| formula | symmetry | case | functional | computed energy gap [eV] |
|---|---|---|---|---|
| Ag$_{2}$BiIn$_{4}$SbSe$_{4}$ | C222 | lattice fixed to that of Ag$_{2}$In$_{4}$BiSbTe$_{4}$ | HSE06 | 0.00 |
| Hf$_{2}$NbSe$_{2}$Te$_{4}$ | P3m1 | under biaxial strain of +4.5% in the (0001) plane, other dimensions fixed | MN12-SX | 0.00 |
| SiSn | P3m1 | - | GW (G0W0@r²SCAN) | 0.94 |
| Ru6Cd5P | Immm | at 5 GPa | HSE06 | 0.00 |
| Zn3InGaSe6 | R3 | - | LDA | 0.88 |
| Cl$_{6}$LaLi$_{2}$Rb | R$\bar{3}$ | - | LDA | 4.72 |
| Cl$_{6}$CoRh | R$\bar{3}$ | at 6 GPa | HSE06 | 0.00 |
| Sr3WO6 | Fm-3m | at 3 GPa | LDA | 2.85 |